Na2 Nb2 S1 Se3 [P3m1, no. 156], v_Se× defect (site 3 of 3), 32-atom cell
functional: LDA
calculated largest energy gap near the Fermi level: 0.263 eV
calculated energy separation between the highest filled and lowest empty states: 0.263 eV

Hg1 Te2 Zn1 [P1, no. 1], v_Te× defect (site 6 of 6), 24-atom cell, from the pure elements
functional: r2SCAN+SOC
remark: doubtful: it includes the strain energy of another functional's geometry
formation energy: 1.42 eV

ZrIn3 [I4/mmm], (100) surface, 6.3 Å film
functional: LDA
remark: doubtful
average DOS within approximately ±0.2 eV of the Fermi level: 0.860 states/eV per atom

Se8 Si1 Ta4 [F-43m, no. 216], (001) facet, 15.5 Å film
functional: r2SCAN+SOC
work function φ: 4.14 eV

Cd1 Lu1, (110) film, about 13 Å thick, with In for the outermost Cd
functional: HISS+SOC
average DOS within approximately ±0.2 eV of the Fermi level: 0.556 states/eV per atom

Mo1 Nb1 S3 Se1 [Pm, no. 6], sheet, 4 layers
functional: r2SCAN
remark: doubtful
work function φ: 6.01 eV

Ta1 W1 [P-1, no. 2], (010) facet, 10.5 Å film
functional: HSE06
remark: doubtful: it includes the strain energy of another functional's geometry
surface energy: 3.57 J/m2

Cd2 Hg2 S1 Te3 [Pmm2, no. 25], P_Te defect (site 1 of 3), 1 in 12
functional: vdW-DF2
remark: doubtful: it includes the strain energy of another functional's geometry
energy of substitution: 1.14 eV